Calculated properties

unsupported 3-cation-layer (111) slab cleaved from ferroelectric o-HfO2 (Pca21), polar axis c, bare / r2SCAN+rVV10 (remark: not checked against measurements) / spacing between cation layers 1 and 2 (counted from the polarization's positive face) 2.935 Å / spacing between cation layers 2 and 3 (counted from the polarization's positive face) 2.941 Å